Task: estimate the PET-OMat-S+D3(BJ) (machine-learned potential) result for CH4 [I-43m] (at 1.5 GPa).
Answer: lowest optical phonon at the zone centre (negative if imaginary) 226.4 cm⁻¹

Q: What does MACE-MPA-0 (machine-learned potential) give for PdCu6Zn [P4/mmm]?
A: The lowest optical phonon at the zone centre (negative if imaginary) is 95.35 cm⁻¹.

Q: What does PET-OMAD-S (machine-learned potential) give for Pd2LaMgLi [No. 119] ([100] axis strained uniaxially by +1.6%)?
A: The lowest optical phonon at the zone centre (negative if imaginary) is 74.44 cm⁻¹.

Task: estimate the LDA result for B2CSe [No. 122].
Answer: lowest optical phonon at the zone centre (negative if imaginary) 244.0 cm⁻¹

Q: What does HISS give for Co2ZnGe2 [P-3m1]?
A: The lowest optical phonon at the zone centre (negative if imaginary) is 147.1 cm⁻¹.

Task: estimate the HSE06 result for Ga2InAsSb2 [No. 156] (-4.5% equibiaxial strain in (10-10)).
Answer: lowest optical phonon at the zone centre (negative if imaginary) 29.78 cm⁻¹

Task: estimate the MACE-MPA-0 (machine-learned potential) result for magnesium molybdate [No. 15].
Answer: lowest optical phonon at the zone centre (negative if imaginary) -157.1 cm⁻¹

Q: What does HSE06 give for Cu2CaP [No. 119]?
A: The lowest optical phonon at the zone centre (negative if imaginary) is 95.91 cm⁻¹.

Q: What does rVV10 give for HfZr2Se3Te3 [P3m1] (at 4.5 GPa)?
A: The lowest optical phonon at the zone centre (negative if imaginary) is 29.83 cm⁻¹.

Q: What does r2SCAN give for Fe2Ir2CaSrGe4 [No. 21]?
A: The lowest optical phonon at the zone centre (negative if imaginary) is 43.89 cm⁻¹.

Q: What does HSE06 give for WRuP2 [No. 194]?
A: The lowest optical phonon at the zone centre (negative if imaginary) is 96.92 cm⁻¹.

Task: estimate the r2SCAN result for Ge3SeTe2 [No. 156] (-1.2% equibiaxial strain in (0001)).
Answer: lowest optical phonon at the zone centre (negative if imaginary) 46.51 cm⁻¹